DFT results

amorphous SiO2 with 4.1 OH groups per square nanometer, reaction O-H* + SiHCl3 → O-SiHCl2* + HCl (first ligand exchange), 1.45 nm² cell
functional: HSE06-D3(BJ)//r2SCAN+rVV10
remark: r2SCAN+rVV10 missed its lab check on barriers; one patch of a glass that a learned potential made
activation barrier relative to the adsorbed state: 1.08 eV
transition state energy with respect to the isolated reactants: 0.30 eV
barrier for the back reaction of the adsorbed products: 0.95 eV
effective energy barrier including the desorption step (largest climb from any state to any later state): 1.08 eV

gaseous Si(OH)2(OMe), name: dihydroxo(methoxo)silicon
functional: ωB97X-D3(BJ)
E_ZPE: 1.930 eV

amorphous In-Ga-Zn oxide (In:Ga:Zn = 1:3:2), O atom (bonded to 2 Ga and 2 Zn at 1.89 to 2.19 Å), defect-free, quenched sample 5
functional: r2SCAN
remark: such values missed their lab check; a learned potential made the glass; the sign means little, as η is near 1
nuclear quadrupole coupling constant C_Q of ¹⁷O: -1.63 MHz
quadrupolar asymmetry: 0.95

amorphous 4:2:3 indium-gallium-zinc oxide, In atom (bonded to 6 O; 3.03 Å from the defect) at interstitial H (charge +1; as a hydroxyl; nearest metals Zn at 2.3 Å, Zn at 2.4 Å, Zn at 2.4 Å, In at 2.5 Å and Ga at 3.0 Å)
functional: r2SCAN
remark: such values missed their lab check, which had only other elements; a learned potential made the glass
indium-115 quadrupolar coupling C_Q: 81 MHz
quadrupolar asymmetry: 0.30

reconstructed bare β-Si3N4(0001) after substitution of Cl for N (2.7 N sites per nm², 3 Cl per site), 1.50 nm² cell
functional: HSE06//r2SCAN+rVV10
remark: a rebuilt layer, which a real surface needn't reach
HOMO level of the slab's upper half relative to vacuum: -6.90 eV
conduction band edge of the slab's upper half on the absolute (vacuum) scale: -2.13 eV

zinc blende InAs, Sn at the In position, charge +1, no free-carrier scattering, 1e20 defects/cm³
functional: HSE06 (partly with r2SCAN force constants) + T-matrix and Boltzmann transport
remark: the same calculation in r2SCAN missed its lab check on dopants that give free carriers; the defect's scattering is probably a little low
phonon thermal conductivity at 300 K with defect-induced force-constant changes but no mass difference: 25.1 W m-1 K-1

amorphous 1:1:4 indium-gallium-zinc oxide, defect-free
functional: r2SCAN ΔSCF
remark: such values missed their lab check; a learned potential made the glass
change in the mean binding-energy difference O 1s less In 3d (relative to crystalline In2O3, highest of 4 quenched samples): 0.20 eV
1σ dispersion over 4 quenched configurations of the change in the site-averaged BE difference, O 1s minus In 3d: 0.07 eV
change in the mean binding-energy difference O 1s less Zn 2p (relative to crystalline ZnO, mean over 4 quenched samples): -0.30 eV
change in the mean binding-energy difference O 1s less Zn 2p (relative to crystalline ZnO, lowest of 4 quenched samples): -0.37 eV
change in the mean binding-energy difference O 1s less Zn 2p (relative to crystalline ZnO, highest of 4 quenched samples): -0.15 eV
1σ dispersion over 4 quenched configurations of the change in the site-averaged BE difference, O 1s minus Zn 2p: 0.1 eV

tBuCOOH adsorbed on bare β-Mo2N(001), coverage 0.69 per nm², intact
functional: rev-vdW-DF2
remark: the surface is metastable, as it has a lower form
shortest O(adsorbate)-Mo(surface) bond length: 2.03 Å

Cl replacing Si at the (211) twin in C11b-structured MoSi2, substituting on the most open Si site, one solute atom per 0.85 nm²
functional: r2SCAN
remark: not checked against measurements
energy of the segregated solute minus that of the solute on a substitutional site in bulk MoSi2: -1.77 eV

NiBr2 → NiBr + Br (gas phase)
functional: B2GP-PLYP-D3(BJ)//ωB97X-D3(BJ)
remark: not checked against measurements
BDE at 0 K: 2.63 eV

first transition state in the aqueous cleavage of the Si-Si bond of SiH2(OH)-Si(GeH3)3 (a cluster model of SiGe) by HF, 3 further explicit waters, etchant at 1 mol/L, associative path; at this point: Si-F forms and 2 H transfers
functional: B3LYP-D4/C-PCM
r(Si–Si_leaving): 2.368 Å
imaginary frequency magnitude: 546 1/cm
bond-forming Si–F distance: 1.941 Å
angle between the incoming and leaving groups at the reaction center: 87 degrees

CoSi (P213), (201) face, outer planes as cut: Co/Si/Si/Si at depths of 0.0/0.2/0.4/0.8 Å
functional: RPBE//rev-vdW-DF2
remark: not checked against measurements
electron work function: 4.42 eV
expt.: CoSi (P213): work function = 4.87 eV (polycrystal)